DFT results

Sc2AgGa3 (Pmm2) was studied in PET-OMat-S (machine-learned potential), where its min. optical phonon freq. at Γ (imag. as negative) equals 68.62 cm^-1.